Calculated properties

amorphous SiO₂ surface with an OH density of 4.1 nm⁻², reaction Ru(acac)2(CO)2 → Ru(acac)2(CO)* + CO (Ru(acac)2(CO)2 = bis(acetylacetonato)dicarbonylruthenium) at a full inhibitor layer of acetic acid (bound by AcOH + OH* → C2H3O2* + H2O; 3.4 per nm²), 1.45 nm² cell, gas at 10 Pa; transition-state theory on ωB97M-V//r2SCAN+rVV10 (remark: not checked against measurements; an unconfirmed saddle; crowded by its periodic images; one patch of a glass that a learned potential made; the slab has a lower form; with estimated vibrations); Arrhenius activation energy for reaction from the adsorbed state (250 °C) 1.73 eV; log10(k/s⁻¹) from the adsorbed state at 250 °C -5.7
bare Si(100), with buckled dimers (p(2×2)), N atom (in C2H6N; bonded to 2 C, and to Si of the surface) of reacted SiH(NMe2)3 (split into C4H13N2Si (on Si) and C2H6N (on Si)), coverage 0.85 per nm²; r2SCAN ΔSCF on r2SCAN+rVV10 geometries (remark: not checked against measurements; other products may be lower); EB(N 1s) − EB(N 1s, N bonded to 2 C and Si in gas-phase SiH(NMe2)3) -0.38 eV; initial-state term of the nitrogen 1s core-level shift (CLS), taking nitrogen bonded to 2 C and Si in an isolated SiH[N(CH₃)₂]₃ molecule as zero 1.58 eV; final-state (screening) part of the N 1s shift (relative to N bonded to 2 C and Si in gaseous SiH(NMe2)3) -1.96 eV